Simulation summary

reaction Mo((CH3)3CN)2(HN(CH3)2)(N(CH3)2)N* → Mo((CH3)3CN)2(N(CH3)2)N* + HN(CH3)2* on Mo/N-terminated β-Mo2N(001) by rev-vdW-DF2 (remark: this method missed its lab check; only an estimate, as no saddle converged; the top lies below the separated reactants or products) => barrier height from the adsorbed reactant to the transition state -0.04 eV
amorphous TiO2 with 4.1 OH/nm², reaction O-H* + hexyne → O-(hexyne·H)* (hexyne = 3-hexyne), in-plane cell area 1.46 nm², pressure of the gas 10 Pa by transition-state theory on r2SCAN+rVV10 (remark: this method missed its lab check on sticking probabilities; one patch of a glass that a learned potential made; the product can fall back, so it assumes a further step that takes 1 s; the saddle may be that of another motion) => log10(net TOF / s⁻¹) at 150 °C, without competing reactions -2.8, log10(net TOF / s⁻¹) at 250 °C, without competing reactions -3.9, log10(net TOF / s⁻¹) at 350 °C, without competing reactions -5.7, log10(net TOF / s⁻¹) at 450 °C, without competing reactions -7.0
H-passivated Si(100)-2×1 surface made up of H–Si–Si–H dimers, gain peak (mostly the antisymmetric deformation of CH3 bonded to Si) in the infrared difference spectrum (after less before, reacting groups only, field normal to the surface, 20 cm-1 line width) of the step Si-H* + SiMe3(NMe2) → Si-SiMe3* + HNMe2, simulation cell of 1.2 nm² by r2SCAN+rVV10 (remark: not checked against measurements; this method's intensities are noisy on Si and Ge, and weak ones by twofold or more; the product may have lower forms) => infrared intensity per cell of a single line as high as the gain peak 6.0 km/mol
amorphous In-Ga-Zn oxide (In:Ga:Zn = 1:1:2), O atom (bonded to 1 Ga and 2 Zn; 3.71 Å from the defect) at interstitial H (charge -1; as a hydroxyl; nearest metals Ga at 2.3 Å, Zn at 2.4 Å, Zn at 2.5 Å, Zn at 2.5 Å and In at 3.1 Å) by LAK on r2SCAN geometries (remark: such values missed their lab check; a learned potential made the glass; it may ionize in a larger cell; metals trap two of the electrons, and in HSE06 such forms are almost never as stable as charge +1) => ¹⁷O quadrupole coupling constant (C_Q) 4.69 MHz
amorphous MoO3 with 4.1 × 10¹⁴ OH/cm² (model of Mo native oxide), reaction O-H* + Ru(C6H6)(chd) → O-Ru(C6H6)(chd·H)* (Ru(C6H6)(chd) = (benzene)(1,3-cyclohexadiene)ruthenium), supercell area of 1.46 nm² by r2SCAN+rVV10 (remark: not checked against measurements; one patch of a glass that a learned potential made) => reaction energy to the adsorbed products, relative to the separated reactants -1.79 eV
amorphous In-Zn oxide (In:Zn = 1:3), O atom (neighbours Zn at 1.86 Å (which has 4 O), Zn at 1.88 Å (3 O), Zn at 1.94 Å (4 O); 3.07 Å from the defect) at an O vacancy (charge +1; the missing O was bonded to 4 Zn; nearest metals Zn at 1.7 Å, Zn at 2.0 Å, Zn at 2.4 Å, Zn at 2.5 Å and Zn at 3.4 Å) by r²SCAN (remark: not checked against measurements; a learned potential made the glass; this form is never the stable one in HSE06) => ¹⁷O Fermi contact term -44.5 MHz, principal value of A(¹⁷O) with the smallest magnitude -33.1 MHz, ¹⁷O HFC tensor principal value of intermediate magnitude -33.5 MHz, largest-magnitude principal value of the ¹⁷O hyperfine tensor -67.0 MHz
thermal atomic layer deposition of ruthenium on Ru(0001) from Ru(C6H6)(1,3-cyclohexadiene) followed by O2 and then H2, doses: 10 Pa for 2 s then 100 Pa for 10 s then 100 Pa for 10 s, with 5 s purges, chd: 1,3-cyclohexadiene by a mean-field microkinetic model on r2SCAN+rVV10//rev-vdW-DF2 (worse than guessing on published processes) (remark: this model missed its lab check; depends on steps whose barriers are unknown; the model has no sink for the precursor's carbon, so any that stays limits growth; unlimited, CVD-like growth from an endless supply of gas, with solid C favoured) => net Ru GPC at 200 °C 1500 atoms/nm²
Al(CH3)I(ads) → Al(CH3)(ads) + I(ads) on Al3Sc(111) with mixed Al/Sc termination by r2SCAN+rVV10//rev-vdW-DF2 (remark: this method puts whole depositions too far uphill) => ΔE_rxn (species adsorbed separately) -0.20 eV